Calculated properties

At the PBE+D3(BJ) level, a sheet of 1T-TiSe2 (P-3m1) (4 layers) shows a vacuum work function of 5.3 eV. At the PBE level, the (11-20) face of GeSiC (No. 156) (8.3 Å film) shows a vacuum work function of 4.6 eV. According to PBE+D3(BJ), a (100) thin film of SrSnP (about 9 Å thick (on the ordered crystal's own axes), with Ga for the outermost Sn) has a vacuum work function of 3.1 eV. According to r2SCAN, a (001) thin film of ScSe (scandium monoselenide) (about 8 Å thick, with Pb for the outermost Sc) has a vacuum work function of 3.1 eV.